BaCuSF, (100)-oriented film, thickness ~8 Å, H replacing the outermost F atoms by HLE17 => ionization potential 4.91 eV
Cs3PoSe (P-6), neutral Po vacancy defect (site 2 of 2), 30-atom supercell by r2SCAN => mean outward shift of the defect site's first shell of neighbours 0.134 Å, largest shift of a host atom 0.179 Å